{"compound": "O-covered Mo(110) (0.50 ML, threefold sites, 2×1)", "system": "C atom (bonded to O and 2 C) of intact adsorbed acetone, coverage 0.89 per nm²", "method": "RPBE ΔSCF on r2SCAN+rVV10 geometries", "binding energy Eb of the carbon 1s level with respect to the Fermi energy after calibration to one experimental line [eV]": 285.43}